Relaxed structures from a DFT study of interstitial Ir in SiC (P63mc); 4H polytype

They can include metastable forms, forms that only their symmetry keeps from distorting, and reference structures, such as a clean host or a free molecule. Many lattices were held, and may come from another functional. Learned potentials proposed many of the starting structures, and made any amorphous part.

A supercell with the defect (80 C, 1 Ir and 80 Si atoms, net moment 1 μB), relaxed in HSE06:
161
Lattice="-6.1558 10.6622 0 7.6948 -2.6655 -10.0772 -12.3116 -5.3311 0" pbc="T T T"
Si -3.073 -5.34 -10.064
Si 0.004 -5.331 -10.075
Si -6.159 0.003 -10.068
Si 0.015 0.001 -10.062
Si 6.152 -0.011 -10.068
Si -4.614 2.668 -10.074
Si -1.53 2.671 -10.065
Si 4.613 2.662 -10.072
C 4.562 -2.641 -8.256
C -6.161 -5.335 -8.178
C -3.071 -5.329 -8.179
C -7.698 -2.672 -8.184
C -4.62 -2.668 -8.187
C -1.545 -2.662 -8.194
C 1.525 -2.663 -8.194
C -9.216 -0.013 -8.206
C -6.153 0.003 -8.18
C -3.079 -0.005 -8.19
C 0.003 -0.004 -8.18
C 3.074 -0.003 -8.188
C 1.537 2.645 -8.212
C -10.788 2.681 -8.207
C -7.675 2.679 -8.21
C -4.611 2.668 -8.186
C -1.54 2.659 -8.182
C -6.153 5.336 -8.187
C -3.081 5.334 -8.186
C -0.022 5.294 -8.247
Si -0.096 7.089 -7.655
Si -4.615 -6.219 -7.564
Si -6.161 -3.559 -7.557
Si -3.078 -3.548 -7.56
Si -0.009 -3.549 -7.561
Si -7.693 -0.895 -7.567
Si -4.617 -0.892 -7.558
Si -1.539 -0.889 -7.56
Si 1.537 -0.892 -7.556
Si 4.608 -0.896 -7.565
Si -9.21 1.784 -7.587
Si -6.15 1.783 -7.556
Si -3.078 1.769 -7.56
Si 0.001 1.772 -7.558
Si 3.072 1.769 -7.559
Si -7.687 4.445 -7.557
Si -4.618 4.445 -7.558
Si -1.547 4.435 -7.567
Si 1.538 4.417 -7.596
Si -3.097 7.114 -7.56
Ir -10.955 1.109 -5.783
C -0.5 6.949 -5.835
C -7.698 -6.229 -5.663
C -9.227 -3.58 -5.659
C -6.162 -3.557 -5.662
C -3.071 -3.509 -5.665
C -10.762 -1.035 -5.698
C -7.658 -0.915 -5.669
C -4.617 -0.897 -5.664
C -1.538 -0.883 -5.664
C 1.533 -0.889 -5.66
C -3.087 1.745 -5.666
C -9.025 1.819 -5.673
C -6.115 1.784 -5.657
C -0.003 1.757 -5.66
C -4.633 4.439 -5.664
C -1.632 4.353 -5.668
C -7.676 4.467 -5.657
C -10.735 4.574 -5.664
C -6.188 7.119 -5.665
C -3.184 7.111 -5.66
Si -6.167 -5.32 -5.034
Si -7.693 -2.684 -5.04
Si -4.625 -2.664 -5.041
Si -1.543 -2.644 -5.04
Si -9.126 -0.07 -4.963
Si -6.137 0.006 -5.042
Si -3.083 -0.016 -5.042
Si -0.002 -0.007 -5.039
Si 3.078 -0.011 -5.038
Si -1.56 2.604 -5.036
Si 1.546 2.609 -5.023
Si -7.608 2.704 -5.005
Si -4.594 2.666 -5.041
Si -6.15 5.349 -5.041
Si -3.116 5.334 -5.041
Si -9.187 5.407 -5.037
Si -4.67 8.004 -5.035
Si -1.672 8.002 -5.018
Si -10.477 2.98 -4.858
Si -0.165 5.116 -4.913
C -4.621 -2.667 -3.153
C -6.155 0.001 -3.155
C -3.081 -0.005 -3.155
C -4.604 2.669 -3.154
C -6.148 5.335 -3.152
C -7.694 8.003 -3.151
C -9.231 -5.335 -3.147
C -10.77 -2.678 -3.134
C -7.695 -2.667 -3.149
C -12.343 -0.037 -3.08
C -9.213 -0.012 -3.111
C 0.001 -0.003 -3.149
C -13.856 2.664 -3.134
C -7.668 2.679 -3.121
C -1.539 2.652 -3.145
C -12.311 5.335 -3.147
C -9.22 5.346 -3.145
C -3.082 5.33 -3.148
C -4.624 8 -3.144
C -10.729 2.728 -3.049
Si -10.769 -4.452 -2.513
Si -7.693 -4.441 -2.518
Si -12.313 -1.813 -2.479
Si -9.23 -1.794 -2.499
Si -6.155 -1.776 -2.52
Si -3.082 -1.779 -2.527
Si -13.87 0.89 -2.496
Si -10.771 0.894 -2.543
Si -7.676 0.898 -2.502
Si -4.617 0.893 -2.531
Si -1.541 0.879 -2.52
Si -15.394 3.556 -2.509
Si -12.319 3.571 -2.502
Si -9.183 3.589 -2.454
Si -6.131 3.561 -2.51
Si -3.072 3.551 -2.516
Si -10.768 6.224 -2.516
Si -7.682 6.228 -2.522
Si -4.617 6.223 -2.518
Si -6.156 8.888 -2.514
C -10.766 -4.446 -0.625
C -12.31 -1.793 -0.597
C -9.233 -1.781 -0.612
C -6.156 -1.774 -0.625
C -13.856 0.891 -0.607
C -10.775 0.888 -0.636
C -7.694 0.893 -0.615
C -4.631 0.896 -0.648
C -1.545 0.885 -0.632
C -15.387 3.558 -0.621
C -12.314 3.557 -0.612
C -9.212 3.563 -0.584
C -6.144 3.552 -0.623
C -3.072 3.552 -0.62
C -13.842 6.224 -0.628
C -10.767 6.219 -0.62
C -7.689 6.209 -0.64
C -4.614 6.216 -0.627
C -9.24 8.885 -0.639
C -6.156 8.884 -0.624
Si -12.313 -0.003 0
Si -9.237 0.001 -0.004
Si -6.159 0.002 -0.003
Si -3.101 0.007 -0.038
Si -0.002 0.004 -0.009
Si -10.77 2.664 -0.002
Si -4.614 2.663 -0.001
Si -15.38 5.335 -0.009
Si -6.153 5.323 -0.011
Si -10.773 7.999 -0.002
Si -7.702 7.981 -0.03
Si -4.613 7.993 -0.008
